First-principles data

We ran HSE06 on Ti2TaNi (space group P4/mmm) (on the lattice of Ti2MoNi) (remark: without LO-TO splitting) and found that its top zone-centre optical mode is 303 cm^-1.
We ran CHGNet 0.3.0+D3(BJ) (machine-learned potential) on LiSO3F (space group C2/m) (+1.5% biaxial strain in the (001) plane) (remark: without LO-TO splitting) and found that its top zone-centre optical mode is 1253 cm^-1.
When B1 NZr (+6.75% shear strain between [001] and [110]) is calculated with HSE06 (remark: without LO-TO splitting), the top zone-centre optical mode is 514 cm^-1.
We ran PET-OMAD-S (machine-learned potential) on MgZn4S5 (space group I-4) (remark: without LO-TO splitting) and found that its top zone-centre optical mode is 358 cm^-1.
When B₂NP (space group P-4m2) (at 6 GPa) is calculated with r2SCAN (remark: without LO-TO splitting), the top zone-centre optical mode is 941 cm^-1.
We ran PBEsol on Ag₂PSe₄ (space group I-42m) (remark: doubtful: it relaxed to a cell whose proportions differ from the given one's by over 8%; without LO-TO splitting) and found that its top zone-centre optical mode is 415 cm^-1.
When Al4N3P (space group Pmm2) is calculated with PBEsol (remark: without LO-TO splitting), the top zone-centre optical mode is 674 cm^-1.
We ran r2SCAN on KO₃Ta (space group Pm-3m) (remark: without LO-TO splitting) and found that its top zone-centre optical mode is 531 cm^-1. Experimentally, it has a highest zone-centre phonon of 838 cm⁻¹ (cubic perovskite, 232 K, infrared reflectance).
We ran PET-OMat-S (machine-learned potential) on Cl₃PZn₃ (space group Pm) (remark: without LO-TO splitting) and found that its top zone-centre optical mode is 394 cm^-1.
When BaCu₂Pt₃ (space group P6/mmm) is calculated with MACE-MPA-0 (machine-learned potential) (remark: without LO-TO splitting), the top zone-centre optical mode is 207 cm^-1.
We ran PBEsol on Pd₃Rh (space group Pm-3m) (on the lattice of Pd3Ag) (remark: without LO-TO splitting) and found that its top zone-centre optical mode is 206 cm^-1.
When CdCoMnNi (space group F-43m) is calculated with PET-OMat-S (machine-learned potential) (remark: without LO-TO splitting), the top zone-centre optical mode is 231 cm^-1.
We ran r2SCAN+rVV10 on HSbSe (space group P-1) (remark: without LO-TO splitting) and found that its top zone-centre optical mode is 4301 cm^-1.
When GeNi (space group P2₁3) is calculated with PET-OMAD-S (machine-learned potential) (remark: without LO-TO splitting), the top zone-centre optical mode is 249 cm^-1.
We ran PET-MAD-S 1.6 (machine-learned potential) on GaIn₃NSb₃ (space group R3m) (remark: without LO-TO splitting) and found that its top zone-centre optical mode is 519 cm^-1.
When chalcopyrite CdGeP2 (space group I-42d) is calculated with rev-vdW-DF2 (remark: without LO-TO splitting), the top zone-centre optical mode is 359 cm^-1.
When Ba₂CuFO₂ (space group R-3m) is calculated with PET-OMAD-S (machine-learned potential) (remark: without LO-TO splitting), the top zone-centre optical mode is 642 cm^-1.
When Ge₃La₂Rh₄Zn (space group P-4m2) is calculated with r2SCAN (remark: without LO-TO splitting), the top zone-centre optical mode is 247 cm^-1.
We ran r2SCAN+D3(BJ) on InLa₂SbTe₆ (space group Cm) (remark: without LO-TO splitting) and found that its top zone-centre optical mode is 172 cm^-1.
When Fe₂LaSi (space group R-3m) is calculated with r2SCAN (remark: without LO-TO splitting), the top zone-centre optical mode is 398 cm^-1.
We ran PET-OMat-S (machine-learned potential) on AuHf₃Pt₂ (space group P4/mmm) (remark: without LO-TO splitting) and found that its top zone-centre optical mode is 135 cm^-1.
We ran PBEsol on Ge₃PbTi₈ (space group Imm2) (remark: without LO-TO splitting) and found that its top zone-centre optical mode is 313 cm^-1.
When Au₂Pt₃ (space group P-3m1) (+3% biaxial strain in the (11-20) plane, other dimensions held) is calculated with PET-OMAD-S (machine-learned potential) (remark: without LO-TO splitting), the top zone-centre optical mode is 136 cm^-1.
When A15 SnV₃ (space group Pm-3n) (-0.5% uniaxial strain along [110]) is calculated with r2SCAN (remark: without LO-TO splitting), the top zone-centre optical mode is 265 cm^-1.